Mo1 Ni7 O16 in P-1, no. 2 by DFT (r2SCAN) (remark: the magnetic order is undecided) => maximum on-site magnetic moment 0.82 μB, μ_0M_s 0.09 T, modulus of the electron spin polarization P(EF) 99 %, energy of the lowest non-ferromagnetic order relative to the ferromagnetic state 0.0 meV per magnetic atom
Cr1 Fe1 O6 Te1 in P42nm, no. 102 by DFT (r2SCAN) => maximum on-site magnetic moment 3.90 μB, μ_0M_s 0.24 T, energy of the lowest non-ferromagnetic order relative to the ferromagnetic state -75 meV per magnetic atom
Magnéli phase V6O11 by r2SCAN+rVV10 => maximum on-site magnetic moment 1.24 μB, μ_0M_s 0.55 T, modulus of the electron spin polarization P(EF) 100 %, energy of the lowest non-ferromagnetic order relative to the ferromagnetic state 13 meV per magnetic atom
Au1 Fe7 in Im-3m, no. 229 by DFT (r2SCAN) => maximum on-site magnetic moment 2.97 μB, μ_0M_s 2.27 T, modulus of the electron spin polarization P(EF) 58 %, energy of the lowest non-ferromagnetic order relative to the ferromagnetic state 155 meV per magnetic atom
Mn2Sb2O7 in Fd-3m by DFT (r2SCAN) => maximum on-site magnetic moment 4.28 μB, μ_0M_s 0.00 T, energy of the lowest non-ferromagnetic order relative to the ferromagnetic state -11 meV per magnetic atom
Ga1 Gd3 O6 in Cmc21, no. 36 by r2SCAN+rVV10 (remark: the magnetic order is undecided) => maximum on-site magnetic moment 6.86 μB, μ_0M_s 0.00 T, energy of the lowest non-ferromagnetic order relative to the ferromagnetic state -4 meV per magnetic atom
Co3 Ga1 Mn2 in Cmmm, no. 65 by DFT (r2SCAN) => maximum on-site magnetic moment 3.03 μB, μ_0M_s 1.42 T, modulus of the electron spin polarization P(EF) 23 %, energy of the lowest non-ferromagnetic order relative to the ferromagnetic state 43 meV per magnetic atom
Cu1 Ni2 in P-3m1, no. 164 by DFT (r2SCAN) => maximum on-site magnetic moment 0.70 μB, μ_0M_s 0.46 T, modulus of the electron spin polarization P(EF) 73 %, energy of the lowest non-ferromagnetic order relative to the ferromagnetic state 5 meV per magnetic atom
C2 Fe1 Sc1 in P4/nmm, no. 129 by DFT (r2SCAN) => maximum on-site magnetic moment 2.13 μB, μ_0M_s 0.00 T, modulus of the electron spin polarization P(EF) 0.00 %, energy of the lowest non-ferromagnetic order relative to the ferromagnetic state -72 meV per magnetic atom
B4 Cr1 Hf1 in Pbam, no. 55 by DFT (r2SCAN) (remark: the magnetic order is undecided) => maximum on-site magnetic moment 1.16 μB, μ_0M_s 0.27 T, modulus of the electron spin polarization P(EF) 24 %, energy of the lowest non-ferromagnetic order relative to the ferromagnetic state 1 meV per magnetic atom
Fe9 O10 in P-1, no. 2 by r2SCAN+U => maximum on-site magnetic moment 3.93 μB, μ_0M_s 0.35 T, energy of the lowest non-ferromagnetic order relative to the ferromagnetic state -45 meV per magnetic atom [measured: Fe0.9O (alloy, Fm-3m): saturation magnetisation = 0.276 T (low temperature, anomalous ferromagnetic-like off-stoichiometric sputtered film, antiferromagnetic in bulk, SQUID magnetometry)]
Cu4 Mn1 Te4 in I-42m, no. 121 by r2SCAN+rVV10 => maximum on-site magnetic moment 4.00 μB, μ_0M_s 0.21 T, modulus of the electron spin polarization P(EF) 31 %, energy of the lowest non-ferromagnetic order relative to the ferromagnetic state 30 meV per magnetic atom
C5 Ca4 Fe1 Ni2 in C2/m, no. 12 by r2SCAN+rVV10 => maximum on-site magnetic moment 2.41 μB, μ_0M_s 0.00 T, energy of the lowest non-ferromagnetic order relative to the ferromagnetic state -224 meV per magnetic atom
Ba5 Co4 Gd8 O21 in I4/m, no. 87 by r2SCAN+U => maximum on-site magnetic moment 6.87 μB, μ_0M_s 0.00 T, energy of the lowest non-ferromagnetic order relative to the ferromagnetic state -7 meV per magnetic atom
Ga2 Gd1 Ni1 in Cmmm, no. 65 by DFT (r2SCAN) => maximum on-site magnetic moment 7.13 μB, μ_0M_s 0.00 T, modulus of the electron spin polarization P(EF) 0.00 %, energy of the lowest non-ferromagnetic order relative to the ferromagnetic state -17 meV per magnetic atom
Cu1 Mn1 Na1 Te2 in P3m1, no. 156 by r2SCAN+rVV10 => maximum on-site magnetic moment 4.19 μB, μ_0M_s 0.00 T, energy of the lowest non-ferromagnetic order relative to the ferromagnetic state -86 meV per magnetic atom
Fe3 Hf2 Si1 in P63/mmc, no. 194 by DFT (r2SCAN) => maximum on-site magnetic moment 2.09 μB, μ_0M_s 0.61 T, modulus of the electron spin polarization P(EF) 15 %, energy of the lowest non-ferromagnetic order relative to the ferromagnetic state 10 meV per magnetic atom
Ti4MoTe4 in I4/m by DFT (r2SCAN) => maximum on-site magnetic moment 0.84 μB, μ_0M_s 0.00 T, modulus of the electron spin polarization P(EF) 0.00 %, energy of the lowest non-ferromagnetic order relative to the ferromagnetic state -52 meV per magnetic atom
MgZn7Ni8O16 in R-3m by r2SCAN+U => maximum on-site magnetic moment 1.69 μB, μ_0M_s 0.00 T, energy of the lowest non-ferromagnetic order relative to the ferromagnetic state -6 meV per magnetic atom
Ge1 Mn1 Sc1 in P-62m, no. 189 by DFT (r2SCAN) => maximum on-site magnetic moment 3.55 μB, μ_0M_s 0.00 T, modulus of the electron spin polarization P(EF) 0.00 %, energy of the lowest non-ferromagnetic order relative to the ferromagnetic state -54 meV per magnetic atom
Ni1 O6 Sr2 Te1 in P21/c, no. 14 by r2SCAN+U => maximum on-site magnetic moment 1.72 μB, μ_0M_s 0.00 T, energy of the lowest non-ferromagnetic order relative to the ferromagnetic state -18 meV per magnetic atom
Bi15Sc16TcO48 in R3 by DFT (r2SCAN) (remark: the magnetic order is undecided) => maximum on-site magnetic moment 1.25 μB, μ_0M_s 0.02 T, energy of the lowest non-ferromagnetic order relative to the ferromagnetic state 0.0 meV per magnetic atom
Ca1 Ir1 Ni1 in Imma, no. 74 by DFT (r2SCAN) => maximum on-site magnetic moment 0.16 μB, μ_0M_s 0.05 T, modulus of the electron spin polarization P(EF) 7 %
Li16 Mn7 Mo1 O48 Te8 in R3, no. 146 by r2SCAN+U => maximum on-site magnetic moment 2.68 μB, μ_0M_s 0.35 T, energy of the lowest non-ferromagnetic order relative to the ferromagnetic state 3 meV per magnetic atom